DFT results

compound & case & functional & remark & shortest Ni–Si bond [angstrom] & longest Ni–Si bond length [angstrom] & Ni(surface)-N(adsorbate) bond distance [angstrom] \\
\hline
bare NiSi(010), in the setting Pnma, whose b is the shortest axis & surface Ni atom (bonded to 4 Si, and to N of the adsorbate; 0.4 Å above the adsorbate-free surface's top heavy atom) beside intact adsorbed Hf(NEtMe)4, coverage 0.44 per nm² & r²SCAN+rVV10 & the thin slab distorts; the surface is metastable, as it has a lower form & 2.25 & 2.42 & 2.06 \\